compound & space group & case & method & remark & density of states within about 0.2 eV of the Fermi level [states/eV per atom] \\
\hline
RhZn$_2$Ga intermetallic & P6$_3$/mmc, hexagonal & (0001) slab, thickness t = 15.8 Å & r2SCAN meta-GGA & - & 0.456 \\
WCr intermetallic & P4/nmm, tetragonal & (0 0 1) slab, thickness t = 6.0 Å & r2SCAN+rVV10 & - & 1.141 \\
Sc$_2$HfCu intermetallic & P4/mmm, tetragonal & (1 1 0) slab, thickness t = 4.4 Å & r2SCAN+SOC & - & 1.172 \\
Ta2Ru3IrAl2 & P4mm & (110) surface, 4.3 Å film & HSE06 hybrid DFT & - & 0.479 \\
Sc$_3$Ru$_2$Al intermetallic & P4/mmm, tetragonal & - & DFT (PBEsol) & - & 0.503 \\
MoPd$_2$ intermetallic & Cmcm, orthorhombic & (1 0 0) slab, thickness t = 12.3 Å & r2SCAN+SOC & - & 0.934 \\
Pd$_2$AuSn$_4$ intermetallic & R$\bar{3}$m, rhombohedral & (10$\bar{1}$1) slab, thickness t = 11.2 Å & WC & - & 0.323 \\
BaIrGa$_2$ intermetallic & P6$_3$/mmc, hexagonal & (10$\bar{1}$0) slab, thickness t = 11.1 Å & vdW-DF-cx & - & 0.791 \\
CoNiPtSi3(11-20) surface & R3m & 7.4 Å film & DFT (PBEsol) & doubtful: the cells may differ in a second way, such as a distortion that only some of them made, so their differences needn't come from the stated change & 0.552 \\
FeSb$_2$O$_6$(1 0 0) surface & P4$_2$/mnm, tetragonal & thickness t = 9.4 Å & DFT (PBEsol) & - & 0.255 \\
BaMg$_2$AuAg intermetallic & I4mm, tetragonal & - & HSEsol & - & 0.439 \\
Ti$_3$W$_3$Al$_2$ intermetallic & R32, rhombohedral & (10$\bar{1}$0) slab, thickness t = 10.2 Å & BEEF-vdW & - & 1.027 \\
Sc$_6$Ag$_5$Sn intermetallic & - & (001) film, thickness ≈ 7 Å, indexed as {110} in the underlying cubic cell, Cd substituted for the outermost Ag & WC & - & 1.219 \\
W$_5$Cr intermetallic & C2/m, monoclinic & (1 0 0) slab, thickness t = 9.3 Å & r2SCAN meta-GGA & - & 0.652 \\
Pd$_4$AuSn intermetallic & C2/m, monoclinic & (1 0 0) slab, thickness t = 8.4 Å & DFT (PBEsol) & - & 0.454 \\
Mg$_2$NiAg intermetallic & Fm$\bar{3}$m, cubic & (1 1 0) slab, thickness t = 4.5 Å & DFT-LDA & - & 0.581 \\